Calculated properties

Na2CrCl4 (C2/c); r²SCAN+U; volumetric mass density: 2.24 g/cm^3
MDH (Pmn2_1); DFT (PBE); volumetric mass density: 2.42 g/cm^3; formation energy with respect to competing phases: 56 meV atom⁻¹; cohesive energy (E_coh): 4.12 eV/atom; vs expt.: Mg(OH)2 (P-3m1): cohesive energy = 2007 kJ/mol, or 4.16 eV per atom (standard enthalpy of atomisation); Mg(OH)2 (brucite, P-3m1): density = 2.36 g/cm³
K2FeH5 (Cm); DFT (r2SCAN); volumetric mass density: 2.11 g/cm^3; cohesive energy (E_coh): 2.40 eV/atom
LaYGe3 (C222_1); DFT (r2SCAN); volumetric mass density: 6.06 g/cm^3; formation energy with respect to competing phases: 31 meV atom⁻¹; cohesive energy (E_coh): 4.77 eV/atom; electronic density of states at the Fermi level N(EF): 0.25 per eV per atom
BeSb2 (I41/amd); DFT (r2SCAN); volumetric mass density: 5.35 g/cm^3; formation energy with respect to competing phases: -6 meV atom⁻¹; electronic density of states at the Fermi level N(EF): 0.02 per eV per atom
GeSb3AsTe4 (P3m1); r²SCAN+rVV10; volumetric mass density: 6.44 g/cm^3; formation energy with respect to competing phases: 49 meV atom⁻¹; cohesive energy (E_coh): 2.90 eV/atom; electronic density of states at the Fermi level N(EF): 0.01 per eV per atom
MgNb2N4 (Pm); DFT (r2SCAN); volumetric mass density: 5.19 g/cm^3; formation energy with respect to competing phases: 120 meV atom⁻¹; cohesive energy (E_coh): 5.85 eV/atom
LiFe3O4 (P-1); r²SCAN+U; volumetric mass density: 5.06 g/cm^3; formation energy with respect to competing phases: 29 meV atom⁻¹
Li4OsO5 (I4/m); DFT (r2SCAN); volumetric mass density: 5.78 g/cm^3; formation energy with respect to competing phases: 17 meV atom⁻¹; cohesive energy (E_coh): 4.68 eV/atom
ZrReSi (P-62m); DFT (r2SCAN); volumetric mass density: 10.56 g/cm^3; cohesive energy (E_coh): 6.80 eV/atom; electronic density of states at the Fermi level N(EF): 0.24 per eV per atom
Ta4Ir3Pd (P4/mmm); DFT (r2SCAN); volumetric mass density: 18.36 g/cm^3; cohesive energy (E_coh): 7.72 eV/atom; electronic density of states at the Fermi level N(EF): 0.68 per eV per atom
CoVO4 (Cc), no spin; r²SCAN+U; volumetric mass density: 5.16 g/cm^3